Computed values

HSE06 (relaxed in HSE06) + transition-state theory with r2SCAN prefactors predicts that hydrogen interstitial (H_i) in a-In-Ga-Mg-O with In:Ga:Mg = 1:1:1 (site mean) (remark: a learned potential made the glass; not checked against measurements; in r2SCAN it would probably ionise first at some sites) has a log10 of the lowest-barrier hop's rate per second (charge -1, H moves among the metals, at 100 °C) of 1.7, a log10 of the lowest-barrier hop's rate per second (charge -1, H moves among the metals, at 250 °C) of 5.0 and a log10 of the lowest-barrier hop's rate per second (charge -1, H moves among the metals, at 400 °C) of 6.8.